First-principles data

| Crystal | System | Theory | Remark | Result |
|---|---|---|---|---|
| gaseous GeH⁺ | singlet, cation of: germylidyne radical | ωB97X-D3(BJ) | - | zero point energy (ZPE) 0.128 eV; vibrational frequency (harmonic) 2068 cm-1 |
| gaseous IrClBr2 | name: dibromochloroiridium | ωB97X-D3(BJ) | - | zero point energy (ZPE) 0.077 eV |
| gaseous V(NMe2)4⁺ | singlet, cation of: tetrakis(dimethylamido)vanadium | ωB97X-D3(BJ) | - | zero point energy (ZPE) 9.047 eV |
| gaseous Ni(C2H4)(CO)2 | name: dicarbonyl(ethylene)nickel | ωB97X-D3(BJ) | - | zero point energy (ZPE) 1.915 eV |
| gaseous ZnCl2(OMe2) | name: dichloro(dimethyl ether)zinc | ωB97X-D3(BJ) | - | zero point energy (ZPE) 2.310 eV |
| gaseous SiMe2(OH)⁺ | singlet, cation of: hydroxodimethylsilicon | ωB97X-D3(BJ) | - | zero point energy (ZPE) 2.397 eV |
| gaseous Mo(C6H6)2 | name: bis(benzene)molybdenum | ωB97X-D3(BJ) | - | zero point energy (ZPE) 5.606 eV |
| gaseous Ti(C5Me5)⁻ | triplet, anion of: (pentamethylcyclopentadienyl)titanium | ωB97X-D3(BJ) | a ground state's spin is unsure | zero point energy (ZPE) 6.024 eV |
| gaseous SiH(NMe2)⁺ | doublet, cation of: (dimethylamido)hydridosilicon | ωB97X-D3(BJ) | - | zero point energy (ZPE) 2.484 eV |
| gaseous NbO2F⁻ | doublet, anion of: fluorodioxoniobium | ωB97X-D3(BJ) | - | zero point energy (ZPE) 0.192 eV |
| gaseous Si(NHMe) | name: (methylamido)silicon | ωB97X-D3(BJ) | - | zero point energy (ZPE) 1.485 eV; lowest harmonic vibrational wavenumber 184 cm-1; harmonic wavenumber of the highest-frequency mode 3580 cm-1 |
| gaseous HfCl2(OH)2⁺ | doublet, cation of: dichlorodihydroxohafnium | ωB97X-D3(BJ) | - | zero point energy (ZPE) 0.773 eV; lowest harmonic vibrational wavenumber 79 cm-1; harmonic wavenumber of the highest-frequency mode 3930 cm-1 |
| gaseous Ga(OAc)2⁻ | singlet, rearranged, anion of: bis(acetato)gallium | ωB97X-D3(BJ) | - | zero point energy (ZPE) 2.764 eV |
| gaseous AlMe2(StBu)⁻ | doublet, anion of: (tert-butanethiolato)dimethylaluminium | ωB97X-D3(BJ) | - | zero point energy (ZPE) 5.291 eV |
| gaseous Si(SiCl3)Cl⁻ | doublet, anion of: chloro(trichlorosilyl)silicon | ωB97X-D3(BJ) | - | zero point energy (ZPE) 0.203 eV; lowest harmonic vibrational wavenumber 41 cm-1; harmonic wavenumber of the highest-frequency mode 561 cm-1 |
| gaseous InBr3(thf)⁻ | doublet, anion of: tribromo(tetrahydrofuran)indium | ωB97X-D3(BJ) | - | zero point energy (ZPE) 3.304 eV |
| gaseous Si(OMe)3(StBu) | name: (tert-butanethiolato)trimethoxysilane | ωB97X-D3(BJ) | - | zero point energy (ZPE) 6.940 eV |
| gaseous Al(GeH3)Cl2⁺ | doublet, cation of: dichloro(germyl)aluminium | ωB97X-D3(BJ) | - | zero point energy (ZPE) 0.701 eV; harmonic wavenumber of the highest-frequency mode 2271 cm-1 |
| gaseous IrF2⁻ | triplet, anion of: iridium difluoride | ωB97X-D3(BJ) | - | zero point energy (ZPE) 0.094 eV |
| gaseous C2H5Br | name: bromoethane | ωB97X-D3(BJ) | - | zero point energy (ZPE) 1.814 eV; lowest harmonic vibrational wavenumber 260 cm-1; harmonic wavenumber of the highest-frequency mode 3190 cm-1 |
| gaseous AlMeI⁺ | singlet, cation of: iodo(methyl)aluminium | ωB97X-D3(BJ) | - | zero point energy (ZPE) 1.008 eV; lowest harmonic vibrational wavenumber 123 cm-1; harmonic wavenumber of the highest-frequency mode 3159 cm-1 |
| gaseous WF3Cl⁻ | doublet, anion of: chlorotrifluorotungsten | ωB97X-D3(BJ) | - | zero point energy (ZPE) 0.186 eV; lowest harmonic vibrational wavenumber 105 cm-1; harmonic wavenumber of the highest-frequency mode 666 cm-1 |
| gaseous AsO(OH)2 | name: dihydroxooxoarsenic | ωB97X-D3(BJ) | - | zero point energy (ZPE) 0.819 eV; lowest harmonic vibrational wavenumber 191 cm-1; harmonic wavenumber of the highest-frequency mode 3842 cm-1 |
| gaseous TaCl5(thf)⁻ | doublet, anion of: pentachloro(tetrahydrofuran)tantalum | ωB97X-D3(BJ) | - | zero point energy (ZPE) 3.425 eV |